Calculated properties

transition-state theory on RPBE//r2SCAN+rVV10 run on clean Si(111)-(2×2) with adatoms, reaction H2S(g) → SH* + H* (dissociative adsorption; SH goes to the Si adatom and H to the Si rest atom) at an adatom and the nearest rest atom (bare Si and bare Si), 1.54 nm² slab cell (remark: r2SCAN+rVV10 missed its lab check on barriers) finished: log10 of the reaction rate per free site in s⁻¹ from the gas at 1 Torr and 400 °C = 1.8, log10 of the reaction rate per free site in s⁻¹ from the gas at 1 Torr and 600 °C = 1.9, log10 of the reaction rate per free site in s⁻¹ from the gas at 1 Torr and 800 °C = 2.0, log10 of the reaction rate per free site in s⁻¹ from the gas at 1 Torr and 1000 °C = 2.1
transition-state theory on HSE06-D3(BJ)//r2SCAN+rVV10 run on hydroxylated m-HfO2(001) slab carrying 7.6 bridging OH groups per square nanometre, reaction O-Zr(NMe2)3* + H2O → O-Zr(NMe2)2(OH)* + HNMe2 (co-reactant's ligand exchange; following O-H* + Zr(NMe2)4 → O-Zr(NMe2)3* + HNMe2; the grafted Zr is bonded to two O and one OH of the surface), periodic cell with a 1.06 nm² cross section (remark: r2SCAN+rVV10 missed its lab check on barriers; a higher saddle may lie on the way; a lower path may exist; the barrier may be largely the molecule's release from another site) finished: log10 of the reaction rate per free site (s⁻¹) from the gas phase at 1 Torr and 200 °C = 4.4, log10 of the reaction rate per free site (s⁻¹) from the gas phase at 1 Torr and 300 °C = 4.0, log10 of the reaction rate per free site (s⁻¹) from the gas phase at 1 Torr and 400 °C = 3.7, log10 k for the surface reaction of the adsorbed reactant (k in s⁻¹, 100 °C) = 4.9, log10 k for the surface reaction of the adsorbed reactant (k in s⁻¹, 200 °C) = 6.7, log10 k for the surface reaction of the adsorbed reactant (k in s⁻¹, 300 °C) = 7.9
transition-state theory on HSE06-D3(BJ)//r2SCAN+rVV10 run on (NH2 + H)/AlN(10-10) at a coverage of one NH2 on each surface Al and one H on each surface N, reaction N-AlMeCl* + NH2 → N-AlMe(NH2)* + Cl (ligand's substitution by a radical; following N-H* + AlMe2Cl → N-AlMeCl* + CH4; the grafted Al is bonded to one N and one NH2 of the surface), periodic cell with a 0.93 nm² cross section (remark: not checked against measurements; the products lie above the transition state) finished: log10 of the reaction rate per free site (s⁻¹) from the gas phase at 1 Torr and 100 °C = -7.0, log10 of the reaction rate per free site (s⁻¹) from the gas phase at 1 Torr and 200 °C = -5.1, log10 of the reaction rate per free site (s⁻¹) from the gas phase at 1 Torr and 300 °C = -3.9, log10 of the reaction rate per free site (s⁻¹) from the gas phase at 1 Torr and 400 °C = -3.0, log10 k for the surface reaction of the adsorbed reactant (k in s⁻¹, 100 °C) = -1.1, log10 k for the surface reaction of the adsorbed reactant (k in s⁻¹, 200 °C) = 1.1
transition-state theory on rev-vdW-DF2//r2SCAN+rVV10 run on hydrogen-passivated germanium (110) surface outside the reaction site, reaction PCl3(g) → PCl2* + Cl* (dissociative adsorption) at two bonded surface atoms (bare Ge and bare Ge), 1.36 nm² slab cell (remark: r2SCAN+rVV10 missed its lab check on barriers; a lower path may exist) finished: log10 of the reaction rate per free site in s⁻¹ from the gas at 1 Torr and 300 °C = 1.0, log10 of the reaction rate per free site in s⁻¹ from the gas at 1 Torr and 400 °C = 1.0, log10 of the reaction rate per free site in s⁻¹ from the gas at 1 Torr and 500 °C = 1.1, log10 k (s⁻¹) for barrier crossing from the adsorbed state, 300 °C = 9.7, log10 k (s⁻¹) for barrier crossing from the adsorbed state, 400 °C = 10.2, log10 k (s⁻¹) for barrier crossing from the adsorbed state, 500 °C = 10.5
transition-state theory on RPBE//r2SCAN+rVV10 run on α-cristobalite SiO2(101) surface with 4.9 single silanol groups/nm², reaction O-AlCl2* + H2O2 → O-AlCl(OOH)* + HCl (co-reactant's ligand exchange; following O-H* + AlCl3 → O-AlCl2* + HCl; the grafted Al is bonded to one O and one OH of the surface), periodic cell with a 1.63 nm² cross section (remark: r2SCAN+rVV10 missed its lab check on barriers; a higher saddle may lie on the way) finished: log10 of the reaction rate per free site (s⁻¹) from the gas phase at 1 Torr and 200 °C = -8.3, log10 of the reaction rate per free site (s⁻¹) from the gas phase at 1 Torr and 300 °C = -6.6, log10 of the reaction rate per free site (s⁻¹) from the gas phase at 1 Torr and 400 °C = -5.4, log10 k for the surface reaction of the adsorbed reactant (k in s⁻¹, 100 °C) = -4.7, log10 k for the surface reaction of the adsorbed reactant (k in s⁻¹, 200 °C) = -1.1, log10 k for the surface reaction of the adsorbed reactant (k in s⁻¹, 300 °C) = 1.3
transition-state theory on HSE06-D3(BJ)//r2SCAN+rVV10 with a ωB97M-V cluster correction run on H/Si0.5Ge0.5(100)-(2×1) at a coverage of one H on each dimer atom, etch step (*Si)GeF3 + HF(g) → *SiH + GeF4(g) (HF breaking the last Ge-Si back bond; once the site has reacted with 2 HF), initial coordination shell of the reacting Ge: 3 F at 1.73, 1.75 and 1.75 Å plus 1 Si at 2.39 Å, scissile bond 2.39 Å, supercell area 1.22 nm² (remark: r2SCAN+rVV10 missed its lab check on barriers; one random arrangement of the alloy) finished: log10 of the reaction rate per free site in s⁻¹ from the gas phase at 1 Torr and 25 °C = -29.6, log10 of the reaction rate per free site in s⁻¹ from the gas phase at 1 Torr and 250 °C = -15.7, log10 of the reaction rate per free site in s⁻¹ from the gas phase at 1 Torr and 600 °C = -8.2, log₁₀ of the surface reaction rate constant k (s⁻¹) from the adsorbed state at 25 °C = -25.4, log₁₀ of the surface reaction rate constant k (s⁻¹) from the adsorbed state at 250 °C = -9.2, log₁₀ of the surface reaction rate constant k (s⁻¹) from the adsorbed state at 600 °C = -0.6
transition-state theory on rev-vdW-DF2//r2SCAN+rVV10 run on bare Pt(111) surface, reaction SiCl4 → SiCl3* + Cl* (dissociative adsorption), 1.07 nm² slab cell (remark: r2SCAN+rVV10 missed its lab check on barriers; its electronic state is in doubt) finished: log10 of the reaction rate per free site in s⁻¹ from the gas at 1 Torr and 300 °C = 4.3, log10 of the reaction rate per free site in s⁻¹ from the gas at 1 Torr and 400 °C = 3.9
transition-state theory on r2SCAN+rVV10 run on amorphous InGaZnO4 with an areal OH density of 6.9 groups/nm², reaction O-MoF5* + H2O → O-MoF4(OH)* + HF (co-reactant's ligand exchange; following O-H* + MoF6 → O-MoF5* + HF; the grafted Mo is bonded to one O and one OH of the surface), 1.16 nm² slab cell (remark: this method missed its lab check on barriers; a higher saddle may lie on the way; one patch of a glass that a learned potential made; the products lie above the transition state; the saddle may be that of another motion) finished: log10 of the reaction rate per free site in s⁻¹ from the gas at 1 Torr and 200 °C = 4.9, log10 of the reaction rate per free site in s⁻¹ from the gas at 1 Torr and 300 °C = 4.5, log10 of the reaction rate per free site in s⁻¹ from the gas at 1 Torr and 400 °C = 4.2, log10 k (s⁻¹) for barrier crossing from the adsorbed state, 100 °C = 3.4, log10 k (s⁻¹) for barrier crossing from the adsorbed state, 200 °C = 5.6, log10 k (s⁻¹) for barrier crossing from the adsorbed state, 300 °C = 7.0
transition-state theory on r2SCAN+rVV10 run on clean β-Si3N4(10-10) surface, etch step COF2(g) → COF (on 1 N) + F (on 1 Si) (COF2 breaking its C-F bond), periodic slab with a lateral area of 1.32 nm² (remark: not checked against measurements; a higher saddle may lie on the way; a lower path may exist) finished: log10 of the reaction rate per free site in s⁻¹ from the gas phase at 1 Torr and 250 °C = 3.1, log10 of the reaction rate per free site in s⁻¹ from the gas phase at 1 Torr and 600 °C = 2.5, log₁₀ of the surface reaction rate constant k (s⁻¹) from the adsorbed state at 25 °C = 0.6, log₁₀ of the surface reaction rate constant k (s⁻¹) from the adsorbed state at 250 °C = 5.8, log₁₀ of the surface reaction rate constant k (s⁻¹) from the adsorbed state at 600 °C = 8.6
transition-state theory on ωB97M-V//r2SCAN+rVV10 run on HfF4 (100), ligand transfer F* + SiCl4 → Cl* + SiFCl3, which hands Cl to a top Hf atom (originally bonded to 6 F; already with 1 Cl in place of as many F), lateral cell area of 1.52 nm² (remark: r2SCAN+rVV10 missed its lab check on barriers) finished: log10 of the reaction rate per free site (s⁻¹) from the gas at 1 Torr and 150 °C = -3.8, log10 of the reaction rate per free site (s⁻¹) from the gas at 1 Torr and 250 °C = -3.0, log10 of the reaction rate per free site (s⁻¹) from the gas at 1 Torr and 350 °C = -2.5, log10 k (k in s⁻¹) at 150 °C, starting from the adsorbed state = 1.1, log10 k (k in s⁻¹) at 250 °C, starting from the adsorbed state = 3.0, log10 k (k in s⁻¹) at 350 °C, starting from the adsorbed state = 4.4
transition-state theory on RPBE//r2SCAN+rVV10 run on InN (10-10) surface, otherwise clean, reaction H2O(g) + CH3* → OH* + CH4(g) (exchange with a surface group; the molecule's H atom bonds to the surface group's C atom, and the rest of the molecule stays on the surface) at a surface In atom, next to an H-covered N atom, in-plane cell area 1.61 nm² (remark: not checked against measurements) finished: log10 of the reaction rate per free site in s⁻¹ from the gas at 1 Torr and 400 °C = -1.1, log10 of the reaction rate per free site in s⁻¹ from the gas at 1 Torr and 550 °C = -0.4, log10 of the reaction rate per free site in s⁻¹ from the gas at 1 Torr and 700 °C = 0.1, log10 k (s⁻¹) for barrier crossing from the adsorbed state, 400 °C = 7.0, log10 k (s⁻¹) for barrier crossing from the adsorbed state, 550 °C = 8.1, log10 k (s⁻¹) for barrier crossing from the adsorbed state, 700 °C = 8.8
transition-state theory on r2SCAN+rVV10 run on hydroxylated MgO(111), with 13.1 bridging OH per nm², reaction O-H* + Si2Cl6 → O-Si(SiCl3)Cl2* + HCl (first ligand exchange; SiCl3 = trichlorosilyl), 0.91 nm² cell (remark: this method missed its lab check on barriers) finished: log10 of the reaction rate per free site (s⁻¹) from the gas phase at 1 Torr and 200 °C = -1.5, log10 of the reaction rate per free site (s⁻¹) from the gas phase at 1 Torr and 300 °C = -1.2, log10 of the reaction rate per free site (s⁻¹) from the gas phase at 1 Torr and 400 °C = -1.0, common logarithm of the rate constant in s⁻¹ for passing over the barrier from the start of the reaction path at 100 °C = 5.5, common logarithm of the rate constant in s⁻¹ for passing over the barrier from the start of the reaction path at 200 °C = 6.8, common logarithm of the rate constant in s⁻¹ for passing over the barrier from the start of the reaction path at 300 °C = 7.7
transition-state theory on rev-vdW-DF2//r2SCAN+rVV10 run on clean (110) face of InAs, reaction GeH4(g) → GeH3* + H* (dissociative adsorption; GeH3 goes to the In atom and H to the As atom) at two bonded surface atoms (bare In and bare As), 1.57 nm² slab cell (remark: r2SCAN+rVV10 missed its lab check on barriers) finished: log10 of the reaction rate per free site in s⁻¹ from the gas at 1 Torr and 400 °C = -3.3, log10 of the reaction rate per free site in s⁻¹ from the gas at 1 Torr and 550 °C = -2.0, log10 of the reaction rate per free site in s⁻¹ from the gas at 1 Torr and 700 °C = -1.0, log10 k (s⁻¹) for barrier crossing from the adsorbed state, 400 °C = 4.1, log10 k (s⁻¹) for barrier crossing from the adsorbed state, 550 °C = 5.6
transition-state theory on RPBE//r2SCAN+rVV10 run on bare GaAs(110), etch step *AsH + HF(g) → F (on 1 Ga) + *AsH-H (HF splitting its H-F bond; once the site has reacted with 1 HF), 1.35 nm² cell (remark: not checked against measurements) finished: log10 of the reaction rate per free site in s⁻¹ from the gas phase at 1 Torr and 250 °C = -3.1, log10 of the reaction rate per free site in s⁻¹ from the gas phase at 1 Torr and 600 °C = -0.6, log₁₀ of the surface reaction rate constant k (s⁻¹) from the adsorbed state at 25 °C = -4.6, log₁₀ of the surface reaction rate constant k (s⁻¹) from the adsorbed state at 250 °C = 3.1, log₁₀ of the surface reaction rate constant k (s⁻¹) from the adsorbed state at 600 °C = 7.3